Calculated properties

Q: What does PET-MAD-S 1.6 (machine-learned potential) give for ZrPtGa in #194 (ε_[11-20] = -0.75%, uniaxial)?
A: The E_strain is 0.516 meV/atom and the uniaxial stress σ (positive in tension) is -1.278 GPa.